Simulation summary

Task: estimate the r2SCAN meta-GGA result for V5S9 in C2/m.
Answer: weighted surface energy γ̄ (Wulff shape) 0.29 J/m^2, percentage area of the main crystallographic form in the equilibrium habit 46 %, equilibrium morphology flatness 2.19, particle elongation (Gibbs–Wulff construction) 1.35, Wadell sphericity of the Wulff polyhedron 0.77 and formation energy E_f of 5 nm NPs -1.033 eV atom⁻¹

Task: estimate the r2SCAN meta-GGA result for Ta5NbIr4Pt2Al4Sb2 in Amm2.
Answer: mean atomic volume 17.2 Å^3/atom

Task: estimate the r2SCAN+rVV10 result for GaSb2SeS3Cl in P21/m.
Answer: mean atomic volume 25.9 Å^3/atom

Task: estimate the r2SCAN meta-GGA result for Pd2TlPb3 in Fmm2.
Answer: shear modulus G 21 GPa and Young's modulus (Y) 57 GPa

Q: What does r2SCAN meta-GGA give for the (112) surface of HfTa3Si2 in Cmmm?
A: The work function is 4.02 eV.

Task: estimate the r2SCAN+rVV10 result for the Sr6BeTh6F30 (21-31) surface in R-3.
Answer: specific surface energy 0.93 J/m^2

Q: What does band alignment (HSE06, as a correction to r2SCAN+rVV10) give for the zinc silicate-II (110) surface (remark: about 1.3 eV more on a face of like energy)?
A: The lower of the HSE06 electron and hole injection barriers from CdTe is -0.09 eV and the electron injection barrier from CdTe at the most stable face (HSE06) is -0.09 eV.

Q: What does r2SCAN meta-GGA give for GaZr6N4 in Cmcm?
A: The B0 is 194 GPa.

Q: What does r2SCAN meta-GGA give for LaCoN in P42/mmc?
A: The mean atomic volume is 16.6 Å^3/atom.

Q: What does r2SCAN meta-GGA give for ScAlO3 (scandium aluminate) in C2/m?
A: The net spin moment is 0.00 Bohr magnetons per atom.

Task: estimate the r2SCAN+rVV10 result for BaHgO2 in P6322.
Answer: net spin moment 0.00 Bohr magnetons per atom

Task: estimate the r2SCAN meta-GGA result for a neutral O vacancy in CsNbTeO6 in P4122.
Answer: ΔM_tot per vacancy 0.00 μB

Task: estimate the HSE06 hybrid DFT result for LiGa2ZrTa3O13 in P21.
Answer: mean atomic volume 11.0 Å^3/atom

Task: estimate the r2SCAN+rVV10 result for Y5Ag2Sb in I4/mcm.
Answer: heat of formation -0.52 eV atom⁻¹

Q: What does r2SCAN meta-GGA give for Zr3Re10N20 in Pnnm?
A: The mean atomic volume is 11.5 Å^3/atom.

Q: What does r2SCAN meta-GGA give for interstitial He in Hf2Se in P63/mmc?
A: The binding energy of a single interstitial He atom is -2.92 eV, the effective volume of one added helium atom is 7.5 Å³ and the total magnetic moment of the cell with one extra He atom relative to the pristine cell is 0.00 μB.